At the DFT-PBEsol level, Hf3ZrTi2N6 (space group P-1) (-1.6% biaxial strain in the (001) plane) (remark: doubtful: it relaxed to a cell whose proportions differ from the given one's by over 8%) shows an atomic volume of 10.6 A^3/atom. According to PET-OMAD-S+D3(BJ) (machine-learned potential), Al4P3As (space group R3m) (-1% uniaxial strain along [11-20]) has an atomic volume of 20.4 A^3/atom. According to DFT-PBE, monoclinic Fe2BSb (space group P2_1, No. 4) (under biaxial strain of +1.5% in the (001) plane) has an atomic volume of 14.1 A^3/atom. At the DFT-PBEsol level, NaAgSc2S4 (space group C2/m) (at 1 GPa) shows an atomic volume of 18.7 A^3/atom. According to DFT-PBEsol, Co3Ni4Ge4 (space group P3m1) (+0.5% biaxial strain in the (11-20) plane) has an atomic volume of 11.9 A^3/atom. According to PET-MAD-S 1.6 (machine-learned potential), SnSiGe2 (space group P3m1) (+1% biaxial strain in the (0001) plane) has an atomic volume of 25.5 A^3/atom. According to PET-OMAD-S (machine-learned potential), trigonal Sn3Ge4Si5 (space group P3m1, No. 156) (under biaxial strain of -0.5% in the (0001) plane) has an atomic volume of 24.0 A^3/atom. According to revPBE, tetragonal ordered AlP0.6As0.4 (space group I-4m2, No. 119) has an atomic volume of 22.4 A^3/atom.